First-principles data

r²SCAN+rVV10 gives Cl/RuAl(110) with 12.0 Cl atoms nm⁻² adsorbed on the originally clean surface (1.00 nm² surface cell) (remark: a rebuilt layer, which a real surface needn't reach; from a provisional projection; r2SCAN+rVV10's magnetism here may be an artefact) a mean Cl-Ru ICOHP (added Cl bonded to 1 Al and 2 Ru) of -1.66 eV, a mean Cl-Ru bond order ICOBI (added Cl bonded to 1 Al and 2 Ru) of 0.26, a mean Cl-Al ICOHP (added Cl bonded to 1 Al and 2 Ru) of -4.59 eV and a mean Cl-Al bond order ICOBI (added Cl bonded to 1 Al and 2 Ru) of 0.53.